1. GeAsSe [Pnna], silicon substituting for selenium: r2SCAN+rVV10 distance from the Si atom to its nearest neighbour, Ge (charge +2) 2.34 Å, displacement of the Si atom from the lattice site (charge +2) 1.08 Å, distance from the Si atom to its nearest neighbour, Ge (charge 0) 2.36 Å, displacement of the Si atom from the lattice site (charge 0) 0.75 Å, distance from the Si atom to its nearest neighbour, Ge (charge -1) 2.42 Å, displacement of the Si atom from the lattice site (charge -1) 0.58 Å